DFT results

## amorphous In-Ga-Zn oxide (In:Ga:Zn = 3:1:2), Zn atom (bonded to 4 O; 2.48 Å from the defect) at interstitial H (charge -1; as a hydroxyl; nearest metals Zn at 2.5 Å, Ga at 2.6 Å, Zn at 2.6 Å, Zn at 2.6 Å and In at 2.7 Å)
r2SCAN results
remark: such values missed their lab check; a learned potential made the glass; it may ionize in a larger cell; metals trap two of the electrons, and in HSE06 such forms are almost never as stable as charge +1; includes a lasting rearrangement of the glass
⁶⁷Zn quadrupole coupling constant (C_Q): -25.4 MHz
quadrupolar asymmetry: 0.75

## pristine MgO(100), etch step SF4(g) → F (on 1 Mg) + SF3 (on 2 Mg and 1 O) (SF4 breaking its S-F bond), computational cell spanning 1.41 nm² in the surface plane
HSE06-D3(BJ)//r²SCAN+rVV10 results
remark: not checked against measurements; a barrierless path may exist; the path starts from an adduct; the saddle covers only a later part of the step
ΔE‡ relative to the adsorbed reactants: 0.57 eV
relative TS energy (separated reactants = 0): -0.76 eV

## hydroxylated monoclinic HfO₂(1̄11) surface (2.3 terminal OH/nm², 2.3 bridging OH/nm²), surface Hf atom (bonded to 5 O, and to O of the adsorbate; 1.5 Å below the adsorbate-free surface's top heavy atom) beside intact adsorbed butanal, at a coverage of 0.76/nm²
r²SCAN on r²SCAN+rVV10 geometries results
remark: a bond of the surface opens
atoms-in-molecules (AIM) charge on Hf in the ground state: 2.67 e
final-state partial charge on Hf from Bader analysis, including the charge of the core hole: 2.83 e

## wurtzite ZnO [P63mc], Pd on Zn's site, net spin 2 μB at charge 0 and 1 μB at charge -1
DD-r²SCAN results
remark: from an extrapolated curve; such barriers missed their lab check, and real ones can be far lower
classical thermal barrier for hole capture from the 1D configuration-coordinate model, starting charge state -1: 1.04 eV

## amorphous InGaZnO4 (cooled at 270 K/ps), In atom (with a share of the trapped electrons; neighbours O at 2.15, 2.20, 2.20, 2.21 and 2.56 Å; nearest metal In at 2.80 Å; 4.25 Å from the defect) at interstitial H (charge -1; as a hydroxyl; nearest metals Ga at 2.3 Å, Ga at 2.8 Å, In at 3.3 Å, In at 3.3 Å and In at 3.6 Å)
r²SCAN ΔSCF results
remark: not checked against measurements; a learned potential made the glass; metals trap two of the electrons, and in HSE06 such forms are almost never as stable as charge +1; without the cell's charged background, about 0.2 eV higher per unit of positive charge
ΔEB(In 3d) with respect to the pristine-film In average: -0.33 eV

## otherwise H-covered Si(110), band of the bend of SiH bonded to three Si (4 modes per cell) at the reacting site before the step PH3(g) → PH2* + H* (at two bonded surface atoms (bare Si and bare Si)), 1.3 nm² cell
PBEsol results
intensity-weighted band center in the harmonic approximation: 590 1/cm

## gas-phase dissociative electron attachment e⁻ + TaCl2(OMe) → TaCl(OMe) + Cl⁻
B2GP-PLYP-D3(BJ)//ωB97X-D3(BJ) results
remark: not checked against measurements; a ground state's spin is unsure
thermochemical reaction threshold ΔE(0 K): 1.25 eV

## neutral Be atom interacting with a neutral Ag atom in vacuum, lowest unrestricted SCF solution located
scalar-relativistic r²SCAN results
⟨S²⟩ at 0.4 Å: 0.76
⟨S²⟩ at 0.45 Å: 0.76
⟨S²⟩ at 0.5 Å: 0.76
⟨S²⟩ at 0.6 Å: 0.76
⟨S²⟩ at 0.7 Å: 0.77
⟨S²⟩ at 0.8 Å: 0.75